Simulation summary

r2SCAN gives a (110)-oriented surface of Lu2AgGa (Fm-3m) a surface formation energy of 1.24 J/m^2.
r2SCAN predicts that a (11-20)-oriented surface of Cu4S3 (P63/m) has a surface formation energy of 0.40 J/m^2.